| crystal | system | theory | In-N Wiberg bond order (bond to the leaving group) | intrinsic atomic orbital charge on the central In [e] | intrinsic atomic orbital charge on the leaving N [e] |
|---|---|---|---|---|---|
| TS2 (In(OH)2(H2O)-NHIn(OH)2(H2O) + HCl, In–N cleavage, InN cluster model, aq.) | 3 further explicit waters, etchant at 1 mol/L, its parts already together, a path on which the metal first binds the new group; at this point: In-N breaks | ωB97M-V/SMD//B3LYP-D4 | 0.08 | 1.45 | -1.02 |
| transition state 3 in the aqueous-phase In–N scission of the InN model cluster In(OH)2(H2O)-NHIn(OH)2(H2O) by H3PO4 | 3 further explicit waters, etchant at 1 mol/L, a path on which the metal first binds the new group; at this point: In-N breaks and H transfer | ωB97M-V/SMD//B3LYP-D4 | 0.11 | 1.59 | -1.01 |